When monoclinic Ga2Te3 (Cc) is calculated with the RPA on the bulk modulus (on r2SCAN's orbitals), the B_0 (RPA) is 31.7 GPa. When orthorhombic Ti3GaO (Cmcm) is calculated with the RPA on the bulk modulus (on r2SCAN's orbitals), the B_0 (RPA) is 157 GPa.